- AlEt3 adsorbed on α-cristobalite SiO2(101) with 2.4 OSiMe3 and 2.4 OH per nm², coverage 0.61 per nm², intact: r2SCAN+rVV10 (remark: distant slab atoms move, so it may depend on the cell's size; one of several forms of this termination) deformation energy of the surface 0.67 eV, deformation energy of the adsorbate 0.29 eV, interaction energy of the deformed adsorbate and surface -2.02 eV, nonlocal dispersion term of the adsorption energy -0.76 eV